When Mn2Y2O7 (Fd-3m) is calculated with GGA-PBEsol, the hole mass (harmonic mean over directions) is 1.953 m_e and the largest spin moment on one atom is 2.775 μB.